Computed values

[HSE06 ΔSCF on r²SCAN+rVV10 geometries] bare amorphous InGaZnO4, C atom (bonded to 3 H and Pt; one of 3 alike) of intact adsorbed Pt(MeCp)Me3, coverage 0.86 per nm² (remark: its lab check passed, but had no case like this; one small patch, and a learned potential made the glass): C 1s BE (vs. E_vac of the adsorbate-free surface, one-point calibration to experiment) = 290.07 eV
[DFT (r2SCAN)] Ga interstitial in a-Si4O5N2, 0 charge state, average over supercells (remark: a learned potential made the glass; charge or spin leaves the guest in some cells): Ga Bader charge, transition-state configuration of migration = 0.45 e, total spin magnetic moment at the top of the migration barrier = 1 μB, closest-atom distance from Ga in the transition-state configuration for migration = 2.35 Å, distortion energy of the amorphous matrix at the saddle point for migration = 1.35 eV